Computed values

ordered Sr0.5Ca0.5RuO3 (I-42m, No. 121) was studied in SevenNet-0 (machine-learned potential), where its mean atomic volume equals 12 Å³/atom.

Within MACE-MPA-0 (machine-learned potential), ordered Ca0.5Sr0.5TiO3 (Amm2, No. 38) is found to have a mean atomic volume of 12 Å³/atom.

Within PBE+D3(BJ), Al2PCl2Br (P2/m, No. 10) (+1.5% shear strain between [001] and [010]) (remark: doubtful: the cell may not be fully relaxed) is found to have a calculated band gap of 1.9 eV.

Within DFT (PBE), Co2PdNi2 (R-3m, No. 166) is found to have a net spin moment of 1.0 μ_B/atom.

geikielite (MgTiO3) (R-3, No. 148) (+1% biaxial strain in the (0001) plane) was studied in DFT (PBE), where its conduction-band effective mass equals 3.55 mₑ.

Hf4ZrW3C8 (Cm, No. 8) (+2.4% biaxial strain in the (001) plane, other dimensions held) was studied in DFT (PBE), where its DOS within ~0.4 eV of E_F equals 0.269 states/eV per atom.

MnP-type PtGe (Pnma, No. 62) (+2% uniaxial strain along [010], other dimensions held) was studied in DFT (PBE), where its mean distance to the closest neighbouring atom equals 2.516 angstrom, its shortest bond length from Pt to its first coordination sphere equals 2.516 angstrom and its distance from platinum to the furthest atom in its first coordination sphere equals 3.064 angstrom.

Within PET-OMat-S (machine-learned potential), Li3Nb2Ir3B (R3m, No. 160) is found to have a mean atomic volume of 13 Å³/atom.